First-principles data

formula  symmetry  theory  remark  formation enthalpy [eV per atom]
Ni2Mn  C2/m, no. 12  SevenNet-0 (machine-learned potential)  not the ground state  -0.07
AgRuSc2C  P4/mmm, no. 123  LAK  -  -0.41